Calculated properties

| Formula | Symmetry | System | Method | Valence band maximum below the vacuum level [eV] |
|---|---|---|---|---|
| tetragonal ordered PbS0.5Se0.5 | #141 | (1 1 0)-oriented surface, 10.6 Å film | optB88-vdW | 4.5 |
| AgCuGeSe3 | Cc | (010) surface, 12.1 Å film | DFT-PBEsol | 4.9 |
| hexagonal NaSrBi | #189 | (10-10)-oriented surface, 14.4 Å film | TASK | 2.7 |
| CsPbBiCl6 | P312 | (11-20) surface, 11.0 Å film | DFT-HSE06 | 7.6 |
| rhombohedral MgTiN2 | #166 | (10-10)-oriented surface, 3.5 Å film | DFT (LDA) | 4.3 |
| Ba2GeNAs | P21/m | (010) surface, 10.4 Å film | optPBE-vdW | 3.2 |
| Po2Bi2S | R-3m | sheet, 1 layer | HSE06+D3 | 5.2 |
| hexagonal YH2Cl | #191 | (11-20)-oriented surface, 15.2 Å film | DFT-PBEsol | 4.5 |